{"compound": "trigonal KMgAlH6", "space_group": "P312", "method": "HSE06", "total magnetic moment per atom [μB/atom]": 0.00}
{"compound": "Th2Rh3Si5", "space_group": "Ibam", "method": "r²SCAN", "remark": "the magnetic order is undecided", "total magnetic moment per atom [μB/atom]": 0.01}